Within r²SCAN, a Si vacancy near the interface of SiO2 on Si(001) under 1.5% biaxial tension (2.1 Å into the Si from interface 1, at a site bonded to 4 Si) (remark: one site in one model; one charge is only metastable; the defect moves or rebonds away from this site; includes a wider rearrangement of the stack; a lower state of another sort isn't counted; the same calculation in HSE06 missed its lab check) is found to have a thermodynamic transition level ε(0/-1) relative to the Si valence band maximum of 0.77 eV and a thermodynamic transition level ε(-1/-2) relative to the Si valence band maximum of 0.81 eV. interstitial H near the interface of HfO2/SiO2 on Si(001) (0.2 Å into the amorphous SiO2 film, measured from interface 1 (top (001) surface of Si in contact with SiO2), bonds to Si: 2 at charge +1, 1 at charge -1) was studied in HSE06 (remark: one site in one model; a metastable level; this method missed its lab check), where its thermodynamic transition level ε(0/-1) relative to the Si valence band maximum equals 0.66 eV, its trap level depth E_c − E_t for the 0/-1 transition, relative to E_c of silicon equals 0.46 eV, its E(0/-1) − E_V, with E_V of amorphous SiO2 equals 4.61 eV, its trap depth below the conduction band of amorphous SiO2, 0/-1 transition equals 2.87 eV, its E(0/-1) − E_V, with E_V of amorphous HfO2 equals 3.86 eV and its trap depth below the conduction band of amorphous HfO2, 0/-1 transition equals 1.69 eV. an O vacancy near the interface of HfO2 on Si(001) (0.3 Å into the amorphous HfO2 from interface 1, the upper (001) face of Si against HfO2) was studied in TASK (remark: one site in one model; one charge is only metastable; the defect moves or rebonds away from this site; a nearby site is lower; a lower structure may be missing; the same calculation in HSE06 missed its lab check), where its thermodynamic transition level ε(+2/0) relative to the Si valence band maximum equals -0.49 eV. missing N atom near the interface of a Si4O5N2 film on Si(001) (1.9 Å from interface 2 in a-Si4O5N2, coordinated by 3 Si) was studied in r²SCAN (remark: one site in one model; one charge is only metastable; a lower state of another sort isn't counted; the same calculation in HSE06 missed its lab check), where its thermodynamic transition level ε(0/-1) relative to the Si valence band maximum equals 1.15 eV. Within HSE06, a two-Si-backed N dangling-bond trap near the Si3N4-on-Si(111) interface (0.8 Å from interface 1 on the amorphous Si3N4 side) (remark: one site in one model; one charge is only metastable; the glass itself may hold the carrier; a nearby site is lower; a lower state of another sort isn't counted; this method missed its lab check) is found to have a thermodynamic transition level ε(+1/0) relative to the Si valence band maximum of -0.88 eV, a trap level depth E_c − E_t for the +1/0 transition, relative to E_c of silicon of 2.00 eV, an E(+1/0) − E_V, with E_V of amorphous Si3N4 of 0.61 eV and a trap depth below the conduction band of amorphous Si3N4, +1/0 transition of 3.83 eV.